Simulation summary

Formula	Space group	System	Theory	Remark	Result
AlPt electrode on amorphous ZrO2	-	-	r2SCAN	a learned potential made the glass	work function of the parted electrode 4.38 eV; unrelaxed work of separation 2.14 J/m²
Pnnm NiSb2(110) on P21/c Ca3WO6(10-1)	-	-	r2SCAN+rVV10	-	shortest distance across 1.90 Å; interface dipole 0.00201 eV
Re/Si(111)	-	-	r2SCAN	-	interface energy 0.977 J/m²
MgZnIn2N2S2	Pca21, No. 29	-	an optimally tuned hybrid (PBE-based, with a spin-orbit correction)	-	calculated excess of the least direct gap over the band gap, by the optimally tuned hybrid 0.00 eV
LiCl(100)/AlInP2(001) [zincblende (100)]	-	-	r2SCAN+rVV10 with HSE06 band edges	-	valence offset (film less substrate) -2.85 eV; conduction offset (film less substrate) 2.86 eV
LaCuBeSi2S7	P31	(10-11) surface	r2SCAN	may be polar	surface energy 0.50 J/m²
Fm-3m Ag(111) on 4H SiC(11-20), fit 2	-	-	r2SCAN+rVV10	-	shortest distance across 2.25 Å; interface dipole -0.617 eV
junction between InGaAs (In fraction 0.3125) and In0.3125Ga0.6875As0.5P0.5 grown on In0.25Al0.75As(001)	-	-	HSE06 + SOC	-	electron barrier from the first layer into the second 0.284 eV; hole barrier from the first layer into the second 0.154 eV; calculated first layer's gap 0.801 eV; calculated second layer's gap 1.24 eV